Simulation summary

PBE0 gives H4 I4 Se1 Te3 Ti4 (space group No. 160) (lattice fixed to that of Hf4Te3SeH4I4) a calculated VBM–CBM gap of 2.2 eV. r²SCAN predicts that Sc4HfTaCo6 (space group I4/mmm) has a cell volume per atom of 15 Å³ per atom. r²SCAN gives As1 Bi1 Se3 (space group No. 11) a conduction-band effective mass of 0.17 m_e. r²SCAN gives Ba1 F4 Mg1 (space group No. 63) a conduction-band effective mass of 0.51 m_e. HSE gives β-WB (space group Cmcm) (+2.4% biaxial strain in the (001) plane) a density of states N(E) averaged over approximately E_F ± 0.2 eV of 0.355 states/eV per atom, a ⟨v_F⟩ of 7.564 10⁵ m/s, a total energy per atom referenced to zero strain of 24.45 meV per atom and a direction-averaged in-plane stress σ_ip (positive for tension) of 14.96 GPa. PBEsol+DMFT predicts that Co1 Fe4 Mn3 (space group No. 123) has a calculated VBM–CBM gap of 0.0 eV. r²SCAN gives Ca1 Cd1 Cu4 O6 (space group No. 25) (-0.5% equibiaxial strain in (001)) a maximum distance from O to its first-shell neighbors of 2.010 Å and a strain perpendicular to the (001) plane of 0.717 %. r²SCAN gives Bi4 O11 Ta2 (space group No. 2) (remark: doubtful) a harmonic mean of the directional hole effective masses of 3.517 m_e.